Simulation summary

r2SCAN meta-GGA run on tetragonal ordered AlAs0.5Sb0.5 (P4/nmm, #129) finished: volume = 21.4 Å³ per atom
PET-MAD-S 1.6 (machine-learned potential) run on trigonal InAl3P3Bi (P3m1, #156), at a pressure of 4.5 GPa finished: volume = 23.0 Å³ per atom
HSE06 hybrid DFT run on rhombohedral Mg2Ga3 (R-3m, #166) finished: volume = 19.2 Å³ per atom
PET-OMat-S (machine-learned potential) run on rhombohedral RbNaLiP (R3m, #160) finished: volume = 29.0 Å³ per atom